Calculated properties

crystal & space group & system & method & remark & result \\
\hline
ordered PbS$_{0.25}$Te$_{0.75}$ & C2/m & +1.5% uniaxial strain along [010] & HSE06 & - & calculated lowest direct bandgap 1.131 eV \\
Ti$_{6}$Ga$_{2}$O & Fm$\bar{3}$m & - & HSE06 & - & calculated lowest direct bandgap 0.513 eV \\
Lu$_{6}$TeO$_{12}$ & R$\bar{3}$ & - & r2SCAN & without LO-TO splitting & top zone-centre optical mode 712 cm-1 \\
Sc4SbTe4 & C2/m & - & LDA & doubtful: it includes the strain energy of another functional's geometry & ΔE$_{f}$ -1.2 eV/atom \\
ordered Sc$_{0.6}$Ga$_{0.2}$Al$_{0.2}$N & I4mm & - & PET-OMat-S (machine-learned potential) & - & lowest optical phonon frequency at Γ (imaginary shown as negative) 59.79 cm-1 \\
ZrNiGe half-Heusler & - & - & SG4 & - & average volume per atom 16 Å³ per atom \\
TaRuPtPd & Pmmm & - & PBEsol & - & bulk modulus B$_{0}$ 283 GPa \\
ordered SrAl$_{0.5}$Ga$_{1.5}$S$_{2}$Se$_{2}$ & Pm & - & PBEsol+D3(BJ) & - & m$_{h}$* (harmonic average over directions) 0.740 m_0 \\
YInTe2 & Amm2 & - & PET-MAD-S 1.6 (machine-learned potential) & - & bulk modulus B$_{0}$ 46 GPa \\
Cu2CdSiSSe3 & Cm & +1.6% uniaxial strain along [100], other dimensions held & PBE0 & - & lowest optical phonon frequency at Γ (imaginary shown as negative) 52.36 cm-1 \\
ordered Mn$_{2}$FeSi$_{2.5}$Ge$_{0.5}$ & Imm2 & - & r2SCAN & - & net magnetic moment μ 0.9 μ_B/atom \\
Al2In2N2PAs & Pmm2 & -1% biaxial strain in the (100) plane & HSE06 & - & DOS near E$_{F}$ (about ±0.2 eV) 0.095 states/eV per atom; strain-induced change in total energy 2.134 meV per atom; average in-plane stress (σ$_{xx}$ + σ$_{yy}$)/2 (tensile > 0) -1.890 GPa \\